First-principles data

PBEsol run on Pb2HgSSe2 (Cmc21) finished: Debye temperature ΘD from the average sound velocity = 164.6 K